First-principles data

crystal; space group; case; functional; quadrupole coupling eQVzz/h of ²⁵Mg [MHz]; net spin on the atom (in its Voronoi cell) [electrons]
MgO (magnesia); Fm-3m, cubic; Mn(Mg), charge 0, spin 5/2, about Oh symmetry, nucleus: Mg with 6 O at 2.06 to 2.11 Å, 4.22 Å from the atom with the most spin, mean of 6 alike; DD-PBE0 on HSE06 geometries; -1.90; 0.003